SbGa3P3As (No. 160) by HISS → density of states within about 0.2 eV of the Fermi level 0.212 states/eV per atom
ordered AlAs0.5Sb0.5 (No. 160), uniaxial [11-20] strain of -1% by CAM-B3LYP → calculated band gap 3.78 eV